formula & case & theory & remark & result \\
\hline
amorphous Al2O3 surface with an OH density of 7.2 nm⁻² & reaction O-H* + Mo(PhEt)2 → O-Mo(PhEt)(PhEt·H)* (Mo(PhEt)2 = bis(ethylbenzene)molybdenum) at a full inhibitor layer of butylphosphonic acid (bound by BuPO3H2 + OH* → PC4H10O3* + H2O; 5.4 per nm²), less one molecule per cell,, 1.11 nm² surface unit cell, gas-phase pressure of 10 Pa & transition-state theory on rev-vdW-DF2//r²SCAN+rVV10 & not checked against measurements; crowded by its periodic images; from a constrained structure, not a true saddle; one patch of a glass that a learned potential made; the final products' energy is unknown; the reference layer relaxed to a lower form; the slab has a lower form; with estimated vibrations & log10 of the net turnover frequency in s⁻¹ at 150 °C, neglecting competing reactions -98.1; log10 of the net turnover frequency in s⁻¹ at 250 °C, neglecting competing reactions -79.8; log10 of the net turnover frequency in s⁻¹ at 350 °C, neglecting competing reactions -67.4 \\
hydroxylated m-ZrO2(-111) surface (4.5 bridging OH/nm²) & reaction [C4H8O]H* + MoO2Cl2 → [C4H8O]MoO2Cl* + HCl at a full inhibitor layer of butanal (bound by butanal + H* → C4H9O*; 3.0 per nm²), 1.33 nm² surface unit cell, gas-phase pressure of 10 Pa & transition-state theory on r²SCAN+rVV10 & not checked against measurements; with estimated vibrations & log10 of the net turnover frequency in s⁻¹ at 250 °C, neglecting competing reactions 4.2; log10 of the net turnover frequency in s⁻¹ at 400 °C, neglecting competing reactions 4.2; log10 of the net turnover frequency in s⁻¹ at 550 °C, neglecting competing reactions 4.1 \\
wurtzite CoO(0001) with 5.7 bridging OH per nm² (a model of native cobalt oxide) & reaction O-H* + Ru(dmbd)(CO)3 → O-Ru(CO)3(dmbd·H)* (Ru(dmbd)(CO)3 = tricarbonyl(2,3-dimethylbutadiene)ruthenium), 1.40 nm² surface unit cell, gas-phase pressure of 10 Pa & transition-state theory on HSE06-D3(BJ)//r²SCAN+rVV10 & r2SCAN+rVV10 missed its lab check on sticking probabilities; a lower path may exist; the product can fall back, so it assumes a further step that takes 1 s; with estimated vibrations & log10 of the net turnover frequency in s⁻¹ at 150 °C, neglecting competing reactions -14.0; log10 of the net turnover frequency in s⁻¹ at 250 °C, neglecting competing reactions -11.7; log10 of the net turnover frequency in s⁻¹ at 350 °C, neglecting competing reactions -10.7; log10 of the net turnover frequency in s⁻¹ at 450 °C, neglecting competing reactions -11.2 \\
amorphous SiO2 surface with an OH density of 4.1 nm⁻² & reaction O-[C2H6ClSi]* + HfCl4 → O-HfCl3* + [C2H6ClSi]Cl at a full inhibitor layer of dichlorodimethylsilane (bound by SiMe2Cl2 + H* → SiC2H6Cl* + HCl; 2.8 per nm²), less one molecule per cell,, 1.45 nm² surface unit cell, gas-phase pressure of 10 Pa & transition-state theory on optB88-vdW//r²SCAN+rVV10 & not checked against measurements; one patch of a glass that a learned potential made; the slab has a lower form; with estimated vibrations & log10 of the net turnover frequency in s⁻¹ at 150 °C, neglecting competing reactions -14.4; log10 of the net turnover frequency in s⁻¹ at 250 °C, neglecting competing reactions -11.8; log10 of the net turnover frequency in s⁻¹ at 350 °C, neglecting competing reactions -10.0 \\
amorphous Si3N4 with 4.3 NH2 and 4.3 NH per 100 Å² of surface & reaction N-H* + WCl5 → N-WCl4* + HCl at a full inhibitor layer of acetic acid (bound by AcOH + NH2* → C2H3O2* + NH3; 4.3 per nm²), 1.16 nm² surface unit cell, gas-phase pressure of 10 Pa & transition-state theory on rev-vdW-DF2//r²SCAN+rVV10 & not checked against measurements; its edge-sharing tetrahedra may be unusually reactive; one patch of a glass that a learned potential made; the slab has a lower form; with estimated vibrations & log10 of the net turnover frequency in s⁻¹ at 250 °C, neglecting competing reactions -10.8; log10 of the net turnover frequency in s⁻¹ at 400 °C, neglecting competing reactions -8.8; log10 of the net turnover frequency in s⁻¹ at 550 °C, neglecting competing reactions -7.5 \\
amorphous MoO3 with 4.1 OH per nm² (a model of molybdenum's native oxide) & reaction HfI4 → HfI3* + I*, 1.46 nm² cell, gas at 10 Pa & transition-state theory on r²SCAN+rVV10 & this method missed its lab check on sticking probabilities; a higher saddle may lie on the way; includes a rearrangement of the surface; no saddle was found; one patch of a glass that a learned potential made; the path is probably at a poor site; the product can fall back, so it assumes a further step that takes 1 s & log10 of the net turnover frequency in s⁻¹ at 150 °C, neglecting competing reactions -2.9; log10 of the net turnover frequency in s⁻¹ at 250 °C, neglecting competing reactions -2.7; log10 of the net turnover frequency in s⁻¹ at 350 °C, neglecting competing reactions -4.3; log10 of the net turnover frequency in s⁻¹ at 450 °C, neglecting competing reactions -5.6 \\
pristine TiN(100) & reaction Mo(C6H6)2 → C12H11Mo* + H* (by C-H scission, on the surface's metal atoms) at a full inhibitor layer of bis(dimethylamino)dimethylsilane (bound by SiMe2(NMe2)2 → SiC4H12N* + C2H6N*; 1.1 per nm²), 1.78 nm² surface unit cell, gas-phase pressure of 10 Pa & transition-state theory on rev-vdW-DF2//r²SCAN+rVV10 & not checked against measurements; a structure isn't fully relaxed; assumes that the H is carried off; from a constrained structure, not a true saddle; its electronic state is in doubt; with estimated vibrations & log10 of the net turnover frequency in s⁻¹ at 150 °C, neglecting competing reactions -16.6; log10 of the net turnover frequency in s⁻¹ at 250 °C, neglecting competing reactions -13.4; log10 of the net turnover frequency in s⁻¹ at 350 °C, neglecting competing reactions -11.2 \\
bare Mo(110) & reaction [C5H4N]* + Hf(NMe2)4 → NMe2* + [C5H4N]Hf(NMe2)3* (Hf(NMe2)4 = tetrakis(dimethylamido)hafnium) at a full inhibitor layer of pyridine (bound by pyridine → C5H4N* + ½ H2; 4.6 per nm²), 1.54 nm² cell, gas at 10 Pa & transition-state theory on r²SCAN+rVV10 & not checked against measurements; a structure isn't fully relaxed; from a constrained structure, not a true saddle; the final products' energy is unknown; with estimated vibrations & log10 of the net turnover frequency in s⁻¹ at 150 °C, neglecting competing reactions -39.0; log10 of the net turnover frequency in s⁻¹ at 250 °C, neglecting competing reactions -32.8; log10 of the net turnover frequency in s⁻¹ at 350 °C, neglecting competing reactions -28.5 \\
bare (0001) face of ruthenium & reaction HfCp(NMe2)3 → C11H22HfN3* + H* (by C-H scission; HfCp(NMe2)3 = (cyclopentadienyl)tris(dimethylamido)hafnium) at a full inhibitor layer of diethyl sulfide (bound by Et2S → C2H5S* + C2H5*; 2.5 per nm²), less one molecule per cell,, 1.57 nm² surface unit cell, gas-phase pressure of 10 Pa & transition-state theory on rev-vdW-DF2//r²SCAN+rVV10 & not checked against measurements; assumes that the H is carried off; with estimated vibrations & log10 of the net turnover frequency in s⁻¹ at 150 °C, neglecting competing reactions 3.2; log10 of the net turnover frequency in s⁻¹ at 250 °C, neglecting competing reactions 1.4; log10 of the net turnover frequency in s⁻¹ at 350 °C, neglecting competing reactions 0.1 \\
bare (110) face of tungsten & reaction MoO2Cl2 → MoCl* + O* + O* + Cl* (in which further bonds part too), 1.13 nm² surface unit cell, gas-phase pressure of 10 Pa & transition-state theory on optB88-vdW//r²SCAN+rVV10 & r2SCAN+rVV10 missed its lab check on sticking probabilities; a higher saddle may lie on the way; a lower path may exist; other bonds change too; the adsorbed molecule has a nearly broken bond; with estimated vibrations & log10 of the net turnover frequency in s⁻¹ at 150 °C, neglecting competing reactions 4.3; log10 of the net turnover frequency in s⁻¹ at 250 °C, neglecting competing reactions 4.2; log10 of the net turnover frequency in s⁻¹ at 350 °C, neglecting competing reactions 4.2; log10 of the net turnover frequency in s⁻¹ at 450 °C, neglecting competing reactions 4.1 \\
Cl-terminated Si(100)-(2×1), one Cl per surface dimer atom & reaction SiCl4 → SiCl3* + Cl* (opening one of the surface's Si-Si bonds), 1.18 nm² surface unit cell, gas-phase pressure of 10 Pa & transition-state theory on r²SCAN+rVV10 & this method missed its lab check on sticking probabilities; the product can fall back, so it assumes a further step that takes 1 s & log10 of the net turnover frequency in s⁻¹ at 150 °C, neglecting competing reactions -43.1; log10 of the net turnover frequency in s⁻¹ at 250 °C, neglecting competing reactions -34.8; log10 of the net turnover frequency in s⁻¹ at 350 °C, neglecting competing reactions -29.3; log10 of the net turnover frequency in s⁻¹ at 450 °C, neglecting competing reactions -26.5 \\
AlN(0001) with 3/4 ML NH2 and 1/4 ML NH3 on the top-layer Al atoms & reaction RuCpEt(CO)2 → Ru(C5H5)Et(CO)* + CO (RuCpEt(CO)2 = dicarbonyl(cyclopentadienyl)(ethyl)ruthenium), 1.00 nm² surface unit cell, gas-phase pressure of 10 Pa & transition-state theory on HSE06-D3(BJ)//r²SCAN+rVV10 & r2SCAN+rVV10 missed its lab check on sticking probabilities; a lower path may exist; the polar slab has an unscreened field & log10 of the net turnover frequency in s⁻¹ at 150 °C, neglecting competing reactions -18.7; log10 of the net turnover frequency in s⁻¹ at 250 °C, neglecting competing reactions -15.1; log10 of the net turnover frequency in s⁻¹ at 350 °C, neglecting competing reactions -12.7; log10 of the net turnover frequency in s⁻¹ at 450 °C, neglecting competing reactions -10.9 \\
bare (111) face of platinum & reaction HfCl4 → HfCl3* + Cl* at a full inhibitor layer of acetylacetone (enol) (bound by Hacac → C5H7O2* + ½ H2; 2.4 per nm²), less one molecule per cell,, 1.67 nm² surface unit cell, gas-phase pressure of 10 Pa & transition-state theory on optB88-vdW//r²SCAN+rVV10 & not checked against measurements; from a constrained structure, not a true saddle; the product can fall back, so it assumes a further step that takes 1 s; with estimated vibrations & log10 of the net turnover frequency in s⁻¹ at 150 °C, neglecting competing reactions -3.9; log10 of the net turnover frequency in s⁻¹ at 250 °C, neglecting competing reactions -2.9; log10 of the net turnover frequency in s⁻¹ at 350 °C, neglecting competing reactions -2.4 \\
bare Cu(111) & reaction Hf(NMe2)4 → C8H23HfN4* + H* (by C-H scission; Hf(NMe2)4 = tetrakis(dimethylamido)hafnium) at a full inhibitor layer of methanesulfonic acid (bound by MeSO3H → CH3SO3* + ½ H2; 5.4 per nm²), 1.48 nm² cell, gas at 10 Pa & transition-state theory on rev-vdW-DF2//r²SCAN+rVV10 & not checked against measurements; an inhibitor lifts off the surface, over an unknown barrier; an unconfirmed saddle; includes a rearrangement of the surface; the inhibitors move aside, over an unknown barrier; the reference layer relaxed to a lower form; with estimated vibrations & log10 of the net turnover frequency in s⁻¹ at 150 °C, neglecting competing reactions -10.6; log10 of the net turnover frequency in s⁻¹ at 250 °C, neglecting competing reactions -9.6; log10 of the net turnover frequency in s⁻¹ at 350 °C, neglecting competing reactions -8.9 \\
amorphous HfO2 surface with an OH density of 6.7 nm⁻² & reaction O-H* + Ru(EtCp)2 → O-Ru(EtCp)* + EtCpH (Ru(EtCp)2 = bis(ethylcyclopentadienyl)ruthenium) at a full inhibitor layer of 3-hexyne (bound by hexyne + H* → C6H11*; 2.5 per nm²), less one molecule per cell,, 1.19 nm² surface unit cell, gas-phase pressure of 10 Pa & transition-state theory on rev-vdW-DF2//r²SCAN+rVV10 & not checked against measurements; crowded by its periodic images; from a constrained structure, not a true saddle; one patch of a glass that a learned potential made; with estimated vibrations & log10 of the net turnover frequency in s⁻¹ at 150 °C, neglecting competing reactions -20.8; log10 of the net turnover frequency in s⁻¹ at 250 °C, neglecting competing reactions -17.2; log10 of the net turnover frequency in s⁻¹ at 350 °C, neglecting competing reactions -14.6 \\
bare (0001) face of cobalt & reaction MoO2Br2 → MoOBr2* + O*, 0.84 nm² surface unit cell, gas-phase pressure of 10 Pa & transition-state theory on optB88-vdW//r²SCAN+rVV10 & r2SCAN+rVV10 missed its lab check on sticking probabilities; from a constrained structure, not a true saddle; the adsorbed molecule has a nearly broken bond; the product can fall back, so it assumes a further step that takes 1 s; with estimated vibrations & log10 of the net turnover frequency in s⁻¹ at 150 °C, neglecting competing reactions -6.1; log10 of the net turnover frequency in s⁻¹ at 250 °C, neglecting competing reactions -5.0; log10 of the net turnover frequency in s⁻¹ at 350 °C, neglecting competing reactions -4.2; log10 of the net turnover frequency in s⁻¹ at 450 °C, neglecting competing reactions -3.7 \\